Mn4KNCl6 in #216 by r2SCAN+U -> calculated density 2.72 g/cm^3, decomposition energy ΔE_d (compound minus competing phases) 61 meV atom⁻¹
PdPb2NaF11 in #8 by r2SCAN -> total magnetic moment per atom 0.0 μB/atom
VTiC2 in #227 by derived from the RPA on formation and cohesion (on PBEsol's orbitals) -> −ΔH_f per unit mass (RPA) 2.243 kJ/g
CrSeCl in #156, transition: Curie by r2SCAN+rVV10 fit to orders, mean field -> Curie temperature T_C in the mean-field approximation (energy-mapping method) 442 K
PbMgTe2O6 in #164 by r2SCAN -> calculated minimum direct band gap 3.19 eV
Nb2Ba4O9 in #44 by r2SCAN -> formation enthalpy -3.1 eV atom⁻¹
CrO2 in I4/m by PBE -> total magnetic moment per atom 0.7 μB/atom [observed: CrO2 (P42/mnm): saturation moment per atom = 0.67 μB (approximate)]
spinel CdLu2Se4, gap: G0W0, wavelength: 589, thickness: 500 by r2SCAN+rVV10 -> calculated Kane energy E_P of the lowest direct interband transition 1.79 eV
Ag2InGaTe4 in I-4 by r2SCAN+rVV10 -> shear elastic modulus 15 GPa, Young modulus 41 GPa
MgRb2SiS4 in #82 by r2SCAN+rVV10 -> calculated density 2.74 g/cm^3, decomposition energy ΔE_d (compound minus competing phases) 54 meV atom⁻¹, cohesion energy 3.94 eV atom⁻¹
Co2CaSrO5 in #47 by r2SCAN -> V/N 12 A^3/atom
Nb3Ra2KO10 in #1 by HSE06 -> calculated minimum direct band gap 3.94 eV, bandgap calculated with spin–orbit coupling (SOC) 3.34 eV, calculated density 6.48 g/cm^3, decomposition energy ΔE_d (compound minus competing phases) 16 meV atom⁻¹